DFT results

| Crystal | Symmetry | Case | Method | Result |
|---|---|---|---|---|
| NaLi3CaC18As | P3m1 | - | DFT (r2SCAN) | mass density 2.46 g/cm3; energy above the convex hull of competing phases 9 meV per atom; cohesive energy 6.32 eV atom⁻¹; total density of states (TDOS) at EF 0.14 per eV per atom |
| NiPtO4 | Cmmm | - | r2SCAN+U | atomic volume 10.4 Å³ per atom |
| hexagonal PbTl | P6_3/mmc, no. 194 | - | DFT (r2SCAN) | energy above the convex hull of competing phases 34 meV per atom; cohesive energy 2.44 eV atom⁻¹; total density of states (TDOS) at EF 0.51 per eV per atom |
| GaAlGeSiAs2 | P3m1 | temperature: 300 | DFT (r2SCAN) | r2SCAN-BTE phonon thermal conductivity at room temperature, maximised over all directions 52.53 W/m-K; average lattice thermal conductivity κL at room temperature without isotope scattering (Boltzmann transport equation, r2SCAN) 50.80 W/m-K; four-phonon (4ph) share of scattering among the phonons responsible for heat transport at room temperature from the Peierls–Boltzmann equation in r2SCAN 9.8 %; cutoff MFP giving half of the total lattice thermal conductivity at room temperature by the BTE with the r2SCAN meta-GGA 212.2 nm; lattice thermal conductivity along the a axis at room temperature from the Boltzmann transport equation with r2SCAN 52.53 W/m-K; phonon thermal conductivity along b at room temperature from r²SCAN Boltzmann transport calculations 52.53 W/m-K |
| K5Te | Pmmn | (012) surface | DFT (r2SCAN) | surface formation energy 0.12 J/m2 |
| (001)-oriented monoclinic IrRhSe3 surface | P2_1/c, no. 14 | - | r2SCAN+rVV10 | surface formation energy 0.97 J/m2 |
| orthorhombic RbGeSbO5 | Pna2_1, no. 33 | - | r2SCAN, at 0 K, by one route | spontaneous electric polarisation (Ps) 10.6 μC/cm2 |
| CaCu2O4 | I41/a | - | r2SCAN+U with independent particles and r2SCAN+U's gap, at long wavelengths | zero-frequency birefringence at the independent-particle level 0.722; long-wavelength refractive index (IPA) 2.92 |
| (10-1)-oriented monoclinic Ga3In2O7 surface | C2/m, no. 12 | - | DFT (r2SCAN) | ionization potential 5.73 eV |
| monoclinic AuAgSiSe3 | Cc, no. 9 | temperature: 600, bands: hse06, carriers: electrons, doping: 19 | phonons at Γ and the response to a field (r2SCAN+rVV10) | total (electronic + ionic) dielectric constant passed to AMSET 10.2; effective POP energy 18 meV |
| MnBe | Pm-3m | - | DFT (PBEsol) | mass density 5.53 g/cm3; energy above the convex hull of competing phases 168 meV per atom; total density of states (TDOS) at EF 0.61 per eV per atom |
| Cs2PbGe | I-4c2 | - | DFT (r2SCAN) | magnetic moment 0.00 μB per atom |
| rhombohedral W3TaO9F3 | R32, no. 155 | - | DFT (r2SCAN) | mass density 6.73 g/cm3; energy above the convex hull of competing phases 70 meV per atom; cohesive energy 6.30 eV atom⁻¹; total density of states (TDOS) at EF 0.28 per eV per atom |
| LaIr4Sn2GeSb9 | P1 | - | r2SCAN+rVV10 | mass density 9.65 g/cm3; energy above the convex hull of competing phases 4 meV per atom; cohesive energy 4.67 eV atom⁻¹ |
| BaTaNbO6 | P63 | - | r2SCANh | ΔEf -3.20 eV atom⁻¹ |
| orthorhombic SnGeO4 | Cmmm, no. 65 | - | DFT (r2SCAN) | optical dielectric constant calculated with r2SCAN 4.14 |
| trigonal Sn18Al14La6Ge2Sb19 | P-3m1, no. 164 | - | Meep, on r2SCAN | polarization extinction ratio (PER) of the wire grid at 365 nm 49.3 dB; optical transmission through the wire-grid polarizer (WGP) at 365 nm 60 % |
| trigonal W3HfO8 | P3m1, no. 156 | - | r2SCAN+U | bulk modulus 214 GPa |
| tetragonal Al2BaGe2 | I4/mmm, no. 139 | - | linear response in r2SCAN | λe-ph 0.32 |
| monoclinic Cu2CeSrO4 | C2/m, no. 12 | - | r2SCAN+U | shear modulus of elasticity 27 GPa; Young's modulus 74 GPa |
| orthorhombic Cs2NO3Br | Pnma, no. 62 | - | r2SCAN+rVV10 | mass density 3.94 g/cm3; energy above the convex hull of competing phases 27 meV per atom; cohesive energy 3.72 eV atom⁻¹ |
| Cd3Se4 | C222 | - | r2SCAN+rVV10, with independent particles | Im(ñ) of the film at 193 nm 1.65; film RI at 193 nm 2.07 |
| triclinic C7H12 | P-1, no. 2 | - | HSE06+D3 | magnetic moment 0.00 μB per atom |
| rhombohedral NiMgO2 | R-3m, no. 166 | temperature: 300 | Boltzmann equation in PET-OMat, on a structure that the potential relaxed and DFT didn't | average phonon linewidth as a percentage of frequency at room temperature from a BTE calculation with a machine learning potential (MLP) 1.31 %; relative weight of the Wigner coherence term in κ_lat at room temperature (BTE with an ML interatomic potential) 1.49 %; fractional four-phonon scattering rate Γ4/Γ_tot of heat-carrying phonons at room temperature from the Boltzmann transport equation (BTE) using an ML interatomic potential 6.9 %; Λ at κ_cum/κL = 0.5 (MLP-based phonon BTE, 300 K) 37.7 nm |